PBEsol predicts that KLi2AsS4 (space group I-42m) has a frequency of the lowest Γ-point optical mode (negative values denote imaginary frequencies) of 78.05 cm-1, an average high-frequency dielectric constant of 4.619, a static refractive index n(0) averaged over directions of 2.149 and a ne − no of -0.004.

HSE06 predicts that PdNiGe (space group P4/nmm) (+1% strain applied along the [110] axis) has a frequency of the lowest Γ-point optical mode (negative values denote imaginary frequencies) of 103.0 cm-1.